Computed values

[r²SCAN] Ni4Zn3Te (space group P4/nmm): bulk modulus B0 = 45 GPa
[r2SCAN+rVV10] IrPS (space group P2₁3, cubic): bulk modulus B0 = 210 GPa